| Crystal | Space group | System | Method | Remark | Result |
|---|---|---|---|---|---|
| hexagonal BN | - | Mg substitutional on B, at the measured lattice, charge 0, spin 1/2, about C1 symmetry, nucleus: N with 3 B at 1.44 to 1.45 Å, 2.4 Å from the atom with the most spin, mean of 2 alike | r2SCAN on HSE06 geometries | in a test radical the isotropic part was over 25% off the all-electron value | isotropic ¹⁴N hyperfine coupling a 9.55 MHz; axial ¹⁴N hyperfine coupling b (A∥ = a + 2b) 2.61 MHz |
| wurtzite AlN | P63mc | Y on Al's site next to a vacancy of N, charge -2, spin 1/2, about Cs symmetry, nucleus: N with 4 Al at 1.86 to 1.94 Å, 4.19 Å from the atom with the most spin, mean of 2 alike | PBEsol on HSE06 geometries | - | isotropic ¹⁴N hyperfine coupling a 5.07 MHz; axial ¹⁴N hyperfine coupling b (A∥ = a + 2b) 0.71 MHz; quadrupole coupling eQVzz/h of ¹⁴N -0.26 MHz; net spin on the atom (in its Voronoi cell) 0.015 electrons |